DFT results

- gaseous Co(PF3)2, name: bis(trifluorophosphine)cobalt: ωB97M-V//ωB97X-D3(BJ) (remark: a ground state's spin is unsure; spin-contaminated) contribution of cobalt 4s atomic orbitals to the molecular orbital holding the excess electron in the relaxed anion 8 %